SnGe2Si3N8 (space group Imm2), neutral N vacancy (next to 2 Ge and 2 Si), 28-atom cell / DFT (LDA) (remark: doubtful) / total spin moment ms of the cell: 0.361 μB / largest local spin magnetic moment μ_spin: 0.142 μB
Pt2Sn5 (space group R-3m, No. 166), (10-11)-oriented surface, 3.9 Å thick film / PET-MAD-S 1.6 (machine-learned potential) / surface energy: 0.61 J m-2
InGa7As2Sb6 (space group P1, No. 1), neutral missing Ga atom (VGa) (site 6 of 7), 32-atom supercell / DFT-PBEsol / calculated HOMO-LUMO energy gap ΔEHL: 0.000 eV
V3Te2 (space group I4/mmm, No. 139), 2D slab, number of layers: 2 / HISS+SOC / calculated band-gap energy: 0.00 eV